Computed values

HSE06 predicts that an O vacancy in amorphous In-Ga oxide (In:Ga = 3:1) (mean over sites) (remark: a learned potential made the glass; probably too shallow; leaves out levels buried in the valence band, so may be too shallow; some of its traps are shallow in r2SCAN, and may ionise in a larger cell) has a filled Kohn-Sham defect level relative to the conduction band minimum (charge 0) of -0.97 eV.
scalar-relativistic LDA gives the beryllium–rubidium neutral-atom pair in isolation (lowest electronic state found, head-on collision, by centre-of-mass energy) (remark: not checked against measurements) a distance of closest approach (at 1000 eV) of 0.3387 Å and a distance of closest approach (at 3000 eV) of 0.1982 Å.
scalar-relativistic ωB97M-V predicts that the scandium–yttrium neutral-atom pair in isolation (lowest electronic state found, relative to the separate atoms) (remark: not checked against measurements) has an interaction energy (2 Å apart) of 1.319 eV, an interaction energy (2.2 Å apart) of 0.449 eV and an interaction energy (2.4 Å apart) of 0.060 eV.
r2SCAN+rVV10 gives initially clean amorphous HfO2 after adsorption of 0.8 HF/nm² (1.20 nm² cell) (remark: from a provisional projection; one patch of a glass that a learned potential made) a mean ICOHP of the intact back bonds to O before the modification (surface Hf bonded to 1 F of the added atoms) of -5.54 eV and a mean ICOHP of the intact back bonds to O after the modification (surface Hf bonded to 1 F of the added atoms) of -4.49 eV.
LAK predicts that the cesium copper selenide Cs3Cu8Se6 in C2/m, monoclinic (r2SCAN structure, axes b < c < a) has a mean Fermi velocity of 2.36 ×10⁵ m/s.
HSE06 on r2SCAN+rVV10 geometries predicts that P42/nmc-phase Hf0.5Zr0.5O2 whose cation sites are 6.25% Yb and whose O sites are 1.56% vacant, the vacancies compensating the dopant (stress-free, one quasi-random Hf15Zr15Yb2O63 cell) (remark: not checked against measurements; 4f levels left out) has a calculated band gap (counting any defect levels) of 5.78 eV.
PBEsol gives (Y + Sb)-doped rutile TiO2 (8-f.u. cell, Ti sites substituted with 1 Y and 1 Sb) (lowest arrangement found, stress-free, space group C2/m, the ideal rutile cell's axes a ≤ b, single domain at 0 K and fixed strain) (remark: the same calculation in r2SCAN+rVV10 missed its lab check; functionals disagree on whether it's polar; undoped rutile TiO2 comes out much too soft) a permittivity between fields of ±1 MV/cm (along c) of 151, a polarization induced by 1 MV/cm (along c) of 13.26 μC/cm² and an energy density stored at 1 MV/cm (along c) of 5.99 J/cm³.
r2SCAN+rVV10 gives Sc-substituted wurtzite GaN (41.7% cation-site substitution) ((0001) film at +2% biaxial strain, one quasi-random Ga28Sc20N48 cell) a volume per cation site of 25.20 Å³, a c/a ratio of 1.481, a mean internal parameter u of 0.4028 and a mean in-plane stress (positive if tensile) of 4.5 GPa.